First-principles data

1. bixbyite In2O3 in Ia-3, substitutional Ir on the In site, charge +3, spin 3/2, on the In site with 6 O at a mean 2.18 Å, about S6 symmetry, nucleus: In with 6 O at 2.12 to 2.29 Å, 6.11 Å from the atom with the most spin, mean of 6 alike: PBEsol on HSE06 geometries (remark: the isotropic part lacks core polarization) Fermi contact hyperfine parameter a of ¹¹⁵In -2.46 MHz, ¹¹⁵In dipolar hyperfine coupling T (A∥ = A_iso + 2T) 0.23 MHz
2. zinc-blende InP in F-43m, O-vacancy pair (O_P–V_In), charge -1, spin 1/2, about Cs symmetry, nucleus: In with 4 P at 2.54 to 2.58 Å, 2.55 Å from the atom with the most spin, mean of 2 alike: DFT-HSE06 (remark: the isotropic part lacks core polarization) Fermi contact hyperfine parameter a of ¹¹⁵In -97.5 MHz, ¹¹⁵In dipolar hyperfine coupling T (A∥ = A_iso + 2T) 2.78 MHz